First-principles data

Task: estimate the r2SCAN+rVV10 result for the reaction O-AlMe(OiPr)* + H2 → O-AlH(OiPr)* + CH4 (co-reactant's ligand exchange; following O-H* + AlMe2(OiPr) → O-AlMe(OiPr)* + CH4; the grafted Al is bonded to one O and one OH of the surface) on OH-terminated α-cristobalite SiO2(101) with 4.9 OH nm⁻² as single silanols (1.63 nm² cell).
Answer: ZPE contribution to Ea (from the adsorbed state) 0.08 eV, ZPE correction to the TS energy (relative to separated reactants) 0.13 eV, ZPE correction to the pre-reaction adsorption energy 0.05 eV and ZPE correction to the reaction energy from separated reactants to separated products 0.18 eV

Q: What does DD-r2SCAN give for the point defect Ni_Si in zinc-blende SiGe (an ordered alloy, in its lowest form at each charge) (remark: the same atoms are lower as another defect; the spin is unsure; not checked against measurements)?
A: The charge-state transition level (0/−) referenced to the VBM is 0.47 eV, the shift per unit pressure of the (0/-1) defect level measured from the valence band edge, ET − EV is -3 meV/GPa and the ∂(E_CBM − ε(0/-1))/∂P is -13 meV/GPa.

Q: What does rev-vdW-DF2 on r2SCAN+rVV10 geometries give for single H2 on free-standing 1L 1H-MoS2 (one molecule) with one Mo and all six of its S neighbours missing (at the transition state for passing through) (remark: the gas bonds to the opening on its way, and may stay there; the molecule splits and forms again on the way; the molecule can also react with the sheet)?
A: The net spin magnetisation is 4 μ_B.

Task: estimate the LAK on r2SCAN geometries result for an O atom (bonded to 2 In and 2 Ga; 2.61 Å from the defect) at interstitial H (charge -1; as H on metal; nearest metals Ga at 1.7 Å, In at 1.9 Å, Ga at 2.8 Å, Ga at 3.0 Å and Ga at 3.0 Å) in amorphous phase of In-Ga-Zn-O with 2:3:1 cation stoichiometry (remark: such values missed their lab check; a learned potential made the glass; usually not the lowest form at this charge).
Answer: nuclear quadrupole coupling constant C_Q of ¹⁷O 2.00 MHz

Q: What does RPBE on r2SCAN geometries give for P on Ti's site in amorphous Ti42Si8N50 (mean over sites) (remark: not checked against measurements; a learned potential made the glass; some hops differ from the host atom's; other atoms move most in some hops; sites were chosen for an easy hop of the host's atom)?
A: The vacancy-mechanism activation energy referenced to Ti self-diffusion, ΔEm − Eb with Eb positive for attraction is -0.53 eV.

Task: estimate the r2SCAN on HSE06 geometries result for the F_O–Sr_La center in A-La2O3 (charge +1, spin 1/2, on the O site with 6 La at a mean 2.73 Å, about C1 symmetry, nucleus: O with 5 La at 2.79 to 2.83 Å, 1 Sr at 2.83 Å and 6 O at 2.98 to 3.19 Å, with the most spin) (remark: a lower, rearranged state exists).
Answer: CQ(¹⁷O) -12.7 MHz and spin-up minus spin-down electron count in the atom's Voronoi cell 0.703 electrons

Q: What does PBE0-D3(BJ)//ωB97X-D3(BJ) give for the ligand redistribution Ti(CH3)Br3(g) + Al(CH3)3(g) → Ti(CH3)2Br2(g) + Al(CH3)2Br(g) (remark: not checked against measurements; a lower saddle may exist)?
A: The TS enthalpy at 298 K relative to separated reactants (singlet pathway, step 2 of 2) is -6.5 kJ/mol.

Task: estimate the RPBE on rescaled r2SCAN geometries result for Br at a vacancy trap on the Ta sublattice of Ta2N (space group P-31m, No. 162) (Br next to 7 Ta and 4 N, including the vacancy's formation, Br taken from HBr with release of H2, removed Ta referred to the pure element) (remark: not checked against measurements).
Answer: dissolution energy neglecting zero-point vibrations 4.93 eV and energy of solution corrected for zero-point vibrations using r2SCAN frequencies 4.94 eV

Task: estimate the r2SCAN+rVV10 on rescaled r2SCAN geometries result for the point defect Cl_i in IrO2 (space group P42/mnm, No. 136) (Cl takes a site of O and pushes that atom out, under 1 bar each of HCl and H2, if no compound forms) (remark: not checked against measurements).
Answer: log₁₀ ceq (dissolved Cl atoms per host atom, T = 100 °C) -99.0, log₁₀ ceq (dissolved Cl atoms per host atom, T = 400 °C) -56.9 and log₁₀ ceq (dissolved Cl atoms per host atom, T = 800 °C) -37.3

Q: What does HISS give for an O vacancy with added 2 H near the interface of amorphous La2O3 on amorphous HfO2 (0.5 Å into the amorphous HfO2 from interface 1) (remark: one site in one model; a lower structure may be missing; the passivant doesn't stay bonded at the defect; includes a wider rearrangement of the stack; its depth differs with its charge; not checked against measurements)?
A: The defect passivation energy, H2 molecule reference, mid-gap Fermi level of amorphous La2O3 (negative = energy released) is -1.37 eV.

Q: What does HISS give for an O vacancy near the interface of SiO2 on relaxed Si0.75Ge0.25(001) (3.1 Å into the amorphous SiO2 from interface 1, at a site bonded to 2 Si) (remark: one site in one model; not converged with the cell's size; the same calculation in HSE06 missed its lab check)?
A: The Hubbard U of the defect level, U_eff, with q = +1 as the middle charge state is -1.99 eV.

Task: estimate the rev-vdW-DF2 result for the transition-state structure for Cl diffusing into TaSi2(10-12) (Si termination) (1.0 Cl atoms/nm², between its most stable site on the surface and that up to 2.15 Å deep) (remark: the saddle leads to a state with a displaced host atom).
Answer: h_Cl above the clean-surface top atomic plane -1.54 angstrom, r(Cl–nearest Ta) 2.33 angstrom, r(Cl–nearest Si) 2.46 angstrom and Bader charge of the chlorine atom -0.76 e

Q: What does r2SCAN+rVV10 give for a vacuum-separated ZrO2 (001) slab containing 3 cation planes and constructed from the non-centrosymmetric orthorhombic structure (space group Pca2_1) (polar axis c, with 1 × (OH⁻ added on the positive face and H⁺ added on the negative face) per 27 Å² cell) (remark: not checked against measurements; the bare film is only metastable; sensitive to the arrangement of H)?
A: The ionisation potential shift relative to the clean slab (measured from the bulk valence band maximum, averaged over the two faces) is -0.41 eV.

Task: estimate the r2SCAN+rVV10 result for one Os atom adsorbed on O-covered TiN(111) (1 ML O at the positions of the next N plane) (remark: this method missed its lab check on metal adatoms; the adatom is metastable, as it's lower once it enters or rearranges the surface; an idealized termination).
Answer: adsorption energy referenced to the isolated gas-phase atom (negative if bound) -2.846 eV

Task: estimate the r2SCAN+rVV10 result for the Mo/o-ZrO2/Mo stack in short circuit ((001)-oriented Pca2_1 film, (110)-oriented metal) (8 cation planes thick, bcc Mo strained to fit the film, abrupt single-domain model, polarization counted from cubic fluorite, with 1/2 O removed for each outermost cation at its top interface, polarized toward the top interface) (remark: not checked against measurements).
Answer: n-type Schottky barrier shift at the top interface with respect to the stoichiometric case -0.35 eV

Task: estimate the rev-vdW-DF2 result for an ordered monolayer of the thiol C12H23F3S (R-SH → RS* + ½ H2, R = 12,12,12-trifluorododecyl) on (111) face of bare nickel (3.21 molecules per nm², 1 per cell) (remark: not checked against measurements; uncertain by about 0.2 μB).
Answer: spin moment change Δms of the FM slab on coating -0.7 μB per molecule

Q: What does LAK with a full core hole on r2SCAN geometries give for an O atom (neighbours Ga at 1.85 Å (which has 4 O), In at 2.06 Å (5 O), In at 2.26 Å (5 O); 3.21 Å from the defect) at an O vacancy (charge 0; the missing O was bonded to 3 In and 1 Zn; nearest metals Zn at 1.7 Å, In at 1.8 Å, In at 2.6 Å, In at 3.1 Å and In at 3.3 Å) in melt-quenched amorphous InGaZnO4 (quench rate 3 K/ps) (1 eV broadening, energy scale calibrated to ZnO's measured peak) (remark: not checked against measurements; a learned potential made the glass)?
A: The O K-edge XAS peak cross-section (1st of 2 peaks) is 0.76 Mb and the O K-edge XANES peak height (absolute cross section, 2nd of 2 peaks) is 1.05 Mb.

Task: estimate the r2SCAN with a full core hole result for an O atom (neighbours Zn at 2.00 Å (which has 4 O), In at 2.09 Å (4 O), Zn at 2.11 Å (4 O), In at 2.30 Å (6 O); 2.69 Å from the defect) at an O vacancy (charge +2; the missing O was bonded to 2 In and 2 Zn; nearest metals Zn at 2.1 Å, In at 2.2 Å, In at 2.3 Å, Zn at 2.4 Å and Zn at 3.2 Å) in amorphous In-Ga-Zn oxide (In:Ga:Zn = 5:1:6) (1 eV broadening, energy scale calibrated to ZnO's measured peak) (remark: such values missed their lab check; a learned potential made the glass).
Answer: O K-edge onset energy (σ = 0.25 Mb) 531.37 eV, absorption-weighted mean photon energy ⟨E⟩ at the O K edge from 528 to 548 eV 538.23 eV and position of the only O K-edge absorption peak 534.0 eV

Q: What does HSE06 on r2SCAN geometries give for a Zn atom (bonded to 4 O; 2.86 Å from the defect) at interstitial H (charge -1; as a hydroxyl; nearest metals Ga at 2.3 Å, Zn at 2.6 Å, Ga at 2.6 Å, In at 2.8 Å and Zn at 2.9 Å) in amorphous phase of In-Ga-Zn-O with 1:4:1 cation stoichiometry (remark: such values missed their lab check; a learned potential made the glass; metals trap two of the electrons, and in HSE06 such forms are almost never as stable as charge +1; includes a lasting rearrangement of the glass)?
A: The ⁶⁷Zn quadrupole coupling constant (C_Q) is -26.5 MHz.

Q: What does HSE06 on r2SCAN geometries give for the recoil ejection of HfCl(OH2) from the surface of amorphous HfO2 with 6.7 OH per nm², then modified (added HCl: 3.3 per nm²) (kick along the outward normal to the group fragment of 1 Hf, 1 Cl, 1 O and 2 H as a whole, which has 5 Hf-O bonds to the surface and whose Hf lies 2.37 Å below the highest atom, 1.19 nm² cell at 0 K) (remark: not checked against measurements; a learned potential made the glass)?
A: The frozen-atom removal energy (to take neutral fragment of 1 Hf, 1 Cl, 1 O and 2 H far away with every atom frozen) is 20.22 eV.

Q: What does DD-RSH-CAM + a hydrogenic model with r2SCAN's band mass give for the point defect Be_In in InAl3P4 (space group P-43m, No. 215) (an ordered alloy) (remark: this method missed its lab check)?
A: The charge-state transition level (0/−) referenced to the VBM is 0.14 eV and the charge-state transition level (0/−) under the CBM is 2.41 eV.

Task: estimate the optB88-vdW//rev-vdW-DF2 result for Ni(dmap)2 adsorbed on Al/Ni-terminated NiAl(110) precovered with 12.2 Al per nm² (1.64 nm² cell, dmap: 1-dimethylamino-2-propoxide) (remark: the same calculation in rev-vdW-DF2 missed its lab check on clean surfaces).
Answer: energy of adsorption (negative = exothermic) -2.57 eV and ΔΔE_ads vs. clean surface (positive = weaker binding) -0.23 eV

Q: What does r²SCAN give for an O atom (bonded to 2 In, 1 Ga and 1 Zn; 3.41 Å from the defect) at two interstitial H from a split H2 (charge 0; as one H on metal and a hydroxyl; the metals nearest to either H are Zn at 1.6 Å, Zn at 1.9 Å, Ga at 2.3 Å, Zn at 2.5 Å and In at 2.7 Å) in amorphous phase of In-Ga-Zn-O with 3:1:2 cation stoichiometry (remark: such values missed their lab check; a learned potential made the glass; includes a lasting rearrangement of the glass)?
A: The nuclear quadrupole coupling constant C_Q of ¹⁷O is 3.22 MHz and the electric field gradient asymmetry parameter is 0.84.

Task: estimate the rev-vdW-DF2 result for the reaction H2O* + O* → 2 OH* on Si-terminated HfSi(210) (axes b < c < a) (remark: not checked against measurements).
Answer: reaction energy with each species adsorbed separately 0.20 eV

Q: What does r2SCAN+rVV10//rev-vdW-DF2 give for the ligand dissociation step Ir(acac)2* → Ir(acac)* + acac* over Ir(100) (acac: acetylacetonate) (remark: the same calculation in rev-vdW-DF2 missed its lab check; the barrier may be far too high, as the path may not begin at the reactant's lowest pose)?
A: The activation energy (Ea) relative to the adsorbed reactant state is 0.76 eV.

Task: estimate the r2SCAN with semicore states result for an O atom (bonded to 2 Ga and 1 Zn at 1.85 to 1.91 Å) in amorphous Ga-Zn mixed oxide with a molar Ga-to-Zn ratio of 2:1 (defect-free, quenched sample 6) (remark: such values missed their lab check; a learned potential made the glass).
Answer: nuclear quadrupole coupling constant C_Q of ¹⁷O 5.45 MHz

Task: estimate the r²SCAN result for a Ga atom (bonded to 4 O; 2.91 Å from the defect) at interstitial H (charge -1; as H on metal; nearest metals In at 1.8 Å, Ga at 2.5 Å, Ga at 2.7 Å, Ga at 2.9 Å and Ga at 3.0 Å) in amorphous In-Ga mixed oxide with a molar In-to-Ga ratio of 1:5 (remark: such values missed their lab check; a learned potential made the glass; usually not the lowest form at this charge).
Answer: ⁷¹Ga C_Q 10.8 MHz and electric field gradient asymmetry parameter 0.59

Q: What does RPBE on r2SCAN geometries give for bismuth in place of an iridium atom in amorphous Ir45Ta55 (mean over sites) (remark: not checked against measurements; a learned potential made the glass; only 1 site gave a value; sites were chosen for an easy hop of the host's atom)?
A: The binding energy of the solute–V_Ir pair at neighbouring sites (positive = bound) is 0.31 eV and the vacancy-mediated migration barrier into an adjacent Ir vacancy is 0.28 eV.

Task: estimate the r²SCAN result for Se on Si's site near the interface of pseudomorphic Si0.75Ge0.25 on Si(001) (2.0 Å into the Si from interface 1, at a site bonded to 4 Si) (remark: one site in one model; the same calculation in HSE06 missed its lab check).
Answer: thermodynamic charge-state transition energy (+2/+1) from the valence band top of Si0.75Ge0.25 0.00 eV and thermodynamic charge-state transition energy (+1/0) from the valence band top of Si0.75Ge0.25 0.35 eV

Task: estimate the optB88-vdW on rev-vdW-DF2 geometries result for an ordered monolayer of the thiol C18H38S (R-SH → RS* + ½ H2, R = octadecyl) on (110) face of bare niobium (3.72 molecules per nm², 2 per cell) (remark: not checked against measurements).
Answer: energy of reaction per attached molecule starting from the unfunctionalised substrate and the gas (negative if downhill) -4.69 eV

Q: What does LDA + Kubo-Greenwood on PBEsol geometries give for a random distribution of Zn on the Ru sublattice of Ru (space group P63/mmc, No. 194) (12.0 per 100 lattice sites, atoms at rest, averaged over directions)?
A: The residual (zero-temperature) resistivity is 64.1 μΩ·cm and the ratio of residual resistivity ρ0 to defect content is 5.4 μΩ cm per % of sites.

Task: estimate the r2SCAN+rVV10 result for HBr on GaN(10-10) capped by one F per surface Ga and one H per surface N (coverage 1.01 per nm², intact).
Answer: surface preparation energy (distortion to the adsorption geometry) 0.03 eV, E_def(adsorbate) 0.00 eV, adsorbate-slab interaction energy, excluding deformation energies -0.52 eV, nonlocal correlation contribution to the adsorption energy (dispersion) -0.16 eV, ΔZPVE upon adsorption 0.04 eV and highest harmonic ν̃ of the adsorbate 2544 cm-1